DFT results

1. SiH2CH3* on CH3-precovered Si-terminated t-MoSi2(112) (6.5 CH3 per nm²), simulation cell of 1.24 nm² in the surface plane: rev-vdW-DF2 (remark: the surface itself rearranges; the layer has a lower arrangement that the search missed; may include a further rebuilding of the surface) shortest bond from adsorbate Si to surface Mo 2.54 Å, shortest bond from adsorbate Si to surface Si 2.74 Å, shortest bond from adsorbate H to surface Si 1.71 Å, C-H bond length within the adsorbate 1.10 Å, C-Si bond length within the adsorbate 1.91 Å, longest Si-H bond length within the adsorbate 1.63 Å